* (010)-oriented Cs₂CaCd₂S₄ surface (C2/m), film thickness 6.3 Å: MS1 (remark: doubtful: the cell's symmetry or starting geometry may have kept it from a lower structure) ionization potential 3.8 eV